amorphous HfO2 surface with 6.7 OH per square nanometre, recoil ejection of OH from the surface, 1.19 nm² cell, 0 K, one simulation of a 8.147 eV kick along the outward normal to the whole OH unit, which is anchored by 2 O-Hf bonds and whose O sits 1.41 Å below the top atom | r2SCAN molecular dynamics (remark: a learned potential made the glass) | net restoring force F acting on the recoiling OH at 59.66 fs 0.23 eV/Å | net restoring force F acting on the recoiling OH at 71.66 fs 0.22 eV/Å | net restoring force F acting on the recoiling OH at 83.66 fs 0.24 eV/Å
SiO2 (α-cristobalite) (101) with 2.4 (CH3)3SiO– and 2.4 OH per nm², recoil ejection of OH from the surface, single trajectory, recoil energy 7.402 eV, whole OH group kicked along the outward surface normal, 1 O–Si bond to the surface, group's O atom 4.38 Å below the topmost atom, 1.63 nm² cell, 0 K | r2SCAN molecular dynamics | net restoring force F acting on the recoiling OH at 6.15 fs 4.67 eV/Å | net restoring force F acting on the recoiling OH at 13.6 fs 3.70 eV/Å | net restoring force F acting on the recoiling OH at 22.52 fs 2.03 eV/Å | net restoring force F acting on the recoiling OH at 34.52 fs 1.01 eV/Å | net restoring force F acting on the recoiling OH at 49.52 fs 0.65 eV/Å | net restoring force F acting on the recoiling OH at 67.52 fs 0.30 eV/Å